First-principles data

PBEsol+DMFT at 600 K with a fixed double counting run on CrRu3Ga2 (P-3m1), double counting: fixed, kelvin: 600 finished: relative DMFT spectral weight of the magnetic ions at the poorer gap edge (taken as 0 for no gap or a gap set by a wide band) = 0.00 %